Calculated properties

Task: estimate the r2SCAN+rVV10 result for ordered K1.5Na0.5NpTe3 in C2/m, #12.
Answer: calculated electronic band gap 0.95 eV

Q: What does r2SCAN+U give for V2CrFrO7 in P2/c, #13?
A: The calculated electronic band gap is 1.88 eV.

Q: What does hybrid DFT (HSE06) give for Pu3HgRb4S8 in R-3m, #166?
A: The calculated electronic band gap is 0.00 eV.

Q: What does hybrid DFT (HSE06) give for GdSc(BO3)2 in R-3?
A: The calculated electronic band gap is 6.43 eV.

Q: What does DFT (r2SCAN) give for CaMgAg4Al2 in R-3m?
A: The calculated electronic band gap is 0.00 eV.

Q: What does hybrid DFT (HSE06) give for MnZn3Te4 in P-43m, #215?
A: The calculated electronic band gap is 2.34 eV.

Q: What does hybrid DFT (HSE06) give for MnBi2TlO6 in P1, #1?
A: The calculated electronic band gap is 2.30 eV.

Task: estimate the hybrid DFT (HSE06) result for Cs2SrHgF6 in Fm-3m.
Answer: calculated electronic band gap 5.31 eV

Task: estimate the DFT (r2SCAN) result for SnPd3O6 in Cmmm, #65.
Answer: calculated electronic band gap 0.00 eV

Q: What does hybrid DFT (HSE06) give for AlGaCoO4 in P4_122, #91?
A: The calculated electronic band gap is 4.16 eV.

Task: estimate the hybrid DFT (HSE06) result for C9H4Ag2N2O3 in C2/c, #15.
Answer: calculated electronic band gap 2.51 eV

Q: What does hybrid DFT (HSE06) give for Zr2S3 in C2/m, #12?
A: The calculated electronic band gap is 0.00 eV.

Task: estimate the hybrid DFT (HSE06) result for C3H6N8O in P21/c.
Answer: calculated electronic band gap 4.35 eV

Task: estimate the hybrid DFT (HSE06) result for TiCs3Te3 in C2/m, #12.
Answer: calculated electronic band gap 1.87 eV

Task: estimate the hybrid DFT (HSE06) result for BaSrY4Cu2O10 in Pmc21.
Answer: calculated electronic band gap 3.82 eV

Q: What does r2SCAN+U+rVV10 give for Pa6MnBr15 in Im-3m, #229?
A: The calculated electronic band gap is 0.00 eV.

Task: estimate the hybrid DFT (HSE06) result for VInCs2Br6 in Fm-3m, #225.
Answer: calculated electronic band gap 1.33 eV

Task: estimate the hybrid DFT (HSE06) result for SmBiNi2O6 in R3 (remark: 4f levels left out).
Answer: calculated electronic band gap 2.01 eV

Task: estimate the hybrid DFT (HSE06) result for Rh2Ni2Hf3As4 in Pm, #6.
Answer: calculated electronic band gap 0.00 eV

Task: estimate the hybrid DFT (HSE06) result for PuGaSrO5 in C2/c, #15.
Answer: calculated electronic band gap 2.67 eV

Task: estimate the hybrid DFT (HSE06) result for Pu3NaCl8 in R-3m, #166.
Answer: calculated electronic band gap 0.00 eV

Q: What does hybrid DFT (HSE06) give for Fe2Cs3F9 in P6_3/mmc, #194?
A: The calculated electronic band gap is 5.31 eV.

Q: What does hybrid DFT (HSE06) give for Cu3BiBa2O6 in P4/mmm, #123?
A: The calculated electronic band gap is 2.07 eV.

Q: What does hybrid DFT (HSE06) give for NiPtZn3Sn2 in P63/mmc?
A: The calculated electronic band gap is 0.00 eV.

Task: estimate the DFT (r2SCAN) result for Pd3RuLa2As4 in P-4m2, #115.
Answer: calculated electronic band gap 0.00 eV

Q: What does hybrid DFT (HSE06) give for YbPuB2O6 in R-3, #148?
A: The calculated electronic band gap is 1.39 eV.

Task: estimate the hybrid DFT (HSE06) result for Ir2Y2Si in C2/c, #15.
Answer: calculated electronic band gap 0.00 eV

Task: estimate the DFT (r2SCAN) result for Al3Ir2La2 in C2/m, #12.
Answer: calculated electronic band gap 0.00 eV

Task: estimate the hybrid DFT (HSE06) result for LaTlP2Se6 in P2_1/c, #14.
Answer: calculated electronic band gap 2.58 eV

Q: What does hybrid DFT (HSE06) give for PtRb2Sb2 in Cmcm, #63?
A: The calculated electronic band gap is 1.20 eV.

Q: What does DFT (r2SCAN) give for CrVSi4 in P2, #3?
A: The calculated electronic band gap is 0.00 eV.

Q: What does hybrid DFT (HSE06) give for TiU3K4S8 in R-3m, #166?
A: The calculated electronic band gap is 0.00 eV.